DFT results

PET-MAD-S 1.6 (machine-learned potential) run on titanium ruthenium germanide (TiRuGe) [P4/nmm, No. 129] finished: volume = 16.1 Å³ per atom